Simulation summary

compound	symmetry	functional	atomic volume [Å3/atom]
monoclinic ZrSe₂I₂	#12	PET-MAD-S 1.6+D3(BJ) (machine-learned potential)	32.3